DFT results

Calculations on the etch step (*NH)2(*O)SiF + H(g) → (*NH)2SiHF + *O• (H• breaking the Si-O back bond, from the Si side; NH in place of two of the site's O neighbours) on hydroxylated α-cristobalite SiO<sub>2</sub>(101) (4.9 OH/nm², single silanols) (lateral cell size: 1.63 nm²) with transition-state theory on r²SCAN+rVV10 (remark: this method missed its lab check on barriers; a lower path may exist; semilocal DFT tends to lower or remove radicals' barriers; the saddle may be that of another motion) yield a log₁₀ of the barrier-crossing rate (s⁻¹ per free site) from the gas phase at 25 °C and 1 Torr of -32.0, a log₁₀ of the barrier-crossing rate (s⁻¹ per free site) from the gas phase at 250 °C and 1 Torr of -16.1 and a log₁₀ of the barrier-crossing rate (s⁻¹ per free site) from the gas phase at 600 °C and 1 Torr of -7.7.